According to SevenNet-0+D3(BJ) (machine-learned potential), LaYAl2O6 (R32) has a lowest zone-center optical phonon frequency (negative if imaginary) of -91.24 cm⁻¹.
At the GFN1-xTB (tight binding) level, InGaAlP3 (P3m1) shows a lowest zone-center optical phonon frequency (negative if imaginary) of 50.27 cm⁻¹.
According to GGA-PBE, Na2AuP (Cmcm) (+1% uniaxial strain along [001], other dimensions held) has a lowest zone-center optical phonon frequency (negative if imaginary) of 18.28 cm⁻¹.
According to PBE+D3(BJ), L10 AuAg (P4/mmm) (-1.5% uniaxial strain along [100]) has a lowest zone-center optical phonon frequency (negative if imaginary) of 98.06 cm⁻¹.
According to SevenNet-l3i5 (machine-learned potential), TlGaSSe (R3m) has a lowest zone-center optical phonon frequency (negative if imaginary) of 39.02 cm⁻¹.
According to PET-OMat-S (machine-learned potential), BaK3Se2I (No. 123) (fixed K3BaSe2Br cell) has a lowest zone-center optical phonon frequency (negative if imaginary) of -32.87 cm⁻¹.
As measured, KTa0.5Nb0.5O3 (alloy) has a refractive index of 2.275 (film, at 488 nm). At the GGA-PBEsol level, ordered KTa0.5Nb0.5O3 (No. 38) ((001)-plane biaxial strain: +1.5%) shows a lowest zone-center optical phonon frequency (negative if imaginary) of -225.2 cm⁻¹, an orientationally averaged electronic relative permittivity ε_r,∞ of 6.034 and an orientationally averaged refractive index in the long-wavelength limit of 2.457.
At the PET-OMat-S+D3(BJ) (machine-learned potential) level, CaMgAsI (Pmm2) (+1% biaxial strain in the (001) plane) shows a lowest zone-center optical phonon frequency (negative if imaginary) of 33.16 cm⁻¹.
According to PET-OMat-S (machine-learned potential), Li3Sb (lithium antimonide) (No. 123) has a lowest zone-center optical phonon frequency (negative if imaginary) of 207.2 cm⁻¹.
At the PET-MAD-S 1.6 (machine-learned potential) level, Cu2InGaO4 (P2/m) (-1% uniaxial strain along [100]) shows a lowest zone-center optical phonon frequency (negative if imaginary) of 45.32 cm⁻¹.
According to rigid-ion Morse (force field), Zn4SnSiO8 (I-4) (-1.5% biaxial strain in the (110) plane) has a lowest zone-center optical phonon frequency (negative if imaginary) of 90.10 cm⁻¹.
At the PET-OMat-S (machine-learned potential) level, HfTiAl3C4 (hafnium titanium aluminum carbide) (No. 187) shows a lowest zone-center optical phonon frequency (negative if imaginary) of 60.01 cm⁻¹.
According to r²SCAN, ThRh2Si2 (thorium rhodium silicide) (No. 139) ((100)-plane biaxial strain: -1.2%) has a lowest zone-center optical phonon frequency (negative if imaginary) of 115.9 cm⁻¹.
According to PET-OMat-S (machine-learned potential), ordered PdPt3Ge0.5Si3.5 (No. 6) has a lowest zone-center optical phonon frequency (negative if imaginary) of 10.62 cm⁻¹.
According to Stillinger-Weber (force field), CdHgTe2 (P-4m2) (+2% biaxial strain in the (100) plane, other dimensions held) has a lowest zone-center optical phonon frequency (negative if imaginary) of 63.17 cm⁻¹.
At the GGA-PBEsol level, ordered Si0.5Ge0.5O2 (No. 65) ((001)-plane biaxial strain: -2.25%, cell clamped out of plane) shows a lowest zone-center optical phonon frequency (negative if imaginary) of 163.4 cm⁻¹, an orientationally averaged electronic relative permittivity ε_r,∞ of 3.781 and an orientationally averaged refractive index in the long-wavelength limit of 1.945.
At the MACE-MPA-0 (machine-learned potential) level, Li9Si4 (lithium silicide) (No. 194) shows a lowest zone-center optical phonon frequency (negative if imaginary) of 51.33 cm⁻¹.
In experiments on unstrained RbBe2BO3F2 (R32), the size of the birefringence is 0.0751 (single crystal, at 546 nm). According to GGA-PBE, RbBe2BO3F2 (R32) (on the lattice of KBe2BO3F2) has a lowest zone-center optical phonon frequency (negative if imaginary) of 77.43 cm⁻¹, an orientationally averaged electronic relative permittivity ε_r,∞ of 2.248, an orientationally averaged refractive index in the long-wavelength limit of 1.499 and a double refraction (n_e − n_o) of -0.082.
At the MACE-MPA-0+D3(BJ) (machine-learned potential) level, La4N2S3 (No. 58) (remark: doubtful: it relaxed to a cell whose proportions differ from the given one's by over 8%) shows a lowest zone-center optical phonon frequency (negative if imaginary) of 33.71 cm⁻¹.
In experiments on unstrained CdGa2Se4 (I-4), the electronic permittivity is 6.2 (along c). At the GGA-PBEsol level, CdGa2Se4 (I-4) (on the lattice of CdGa2S4) shows a lowest zone-center optical phonon frequency (negative if imaginary) of 62.98 cm⁻¹, an orientationally averaged electronic relative permittivity ε_r,∞ of 8.636 and an orientationally averaged refractive index in the long-wavelength limit of 2.939.
At the r²SCAN+SOC level, a 2D sheet of SnS2 (tin sulfide) shows a lowest zone-center optical phonon frequency (negative if imaginary) of 200.4 cm⁻¹.
According to SevenNet-l3i5+D3(BJ) (machine-learned potential), a 2D sheet of ordered GaTe0.5Se0.5 (uniaxially strained in-plane by +2%, normal to a shortest lattice vector) has a lowest zone-center optical phonon frequency (negative if imaginary) of 35.26 cm⁻¹.
At the MACE-MPA-0 (machine-learned potential) level, TiTaSi2 (titanium tantalum silicide) (No. 187) (uniaxial [001] strain of +2.4%, laterally clamped) shows a lowest zone-center optical phonon frequency (negative if imaginary) of 106.7 cm⁻¹.
According to SevenNet-0+D3(BJ) (machine-learned potential), ordered GaSe0.625S0.375 (No. 156) has a lowest zone-center optical phonon frequency (negative if imaginary) of 11.22 cm⁻¹.